Simulation summary

With rev-vdW-DF2, we obtain for the surface reaction Ru(PF2)(PF3)2_ads → Ru(PF2)(PF3)_ads + PF3_ads over Ru(0001) (remark: an earlier saddle may be higher) a Ru-F bond length in the transition state (breaking bond) of 2.85 Å, an absolute value of the transition-state imaginary frequency, frozen slab of 84 cm-1, a transition-state net Bader charge of the adsorbate of -0.27 e and a ΔE_ZPE‡ for the forward reaction of -0.02 eV.

With rev-vdW-DF2, we obtain for the surface reaction Al(CH3)2(ads) + RuF5(ads) → Al(CH3)2F(ads) + RuF4(ads) on Al-terminated RuAl(100) a Ru-F bond length in the transition state (breaking bond) of 2.71 Å, an Al···F distance in the TS geometry (bond making) of 3.89 Å, an absolute value of the transition-state imaginary frequency, frozen slab of 201 cm-1, a transition-state net Bader charge of the adsorbate of -2.90 e and a ΔE_ZPE‡ for the forward reaction of -0.04 eV.

With rev-vdW-DF2, we obtain for the reaction RuF5* + Si* → RuF4* + SiF* on Ru/Si-terminated CsCl-type RuSi(110) (remark: the barrier may be too low, as DFT didn't follow the whole path) a Ru-F bond length in the transition state (breaking bond) of 2.05 Å, a F···Si distance in the TS geometry (bond making) of 2.70 Å, an absolute value of the transition-state imaginary frequency, frozen slab of 96 cm-1, a transition-state net Bader charge of the adsorbate of -1.60 e and a ΔE_ZPE‡ for the forward reaction of 0.05 eV.